crystal  system  method  remark  ZPE contribution to the adsorption energy of the intact reactant [eV]
NH$_2$/NH-terminated β-Si$_3$N$_4$(0001) (6.0 and 6.0 nm⁻², respectively)  reaction N-SiH2(NHtBu)* + NH2 → N-SiH(NHtBu)* + NH3 (hydrogen abstraction by a radical; following N-H* + SiH2(NHtBu)2 → N-SiH2(NHtBu)* + tBuNH2; the grafted Si is bonded to one NH of the surface), 1.50 nm² cell  r2SCAN+rVV10  no other adsorption site was searched  0.07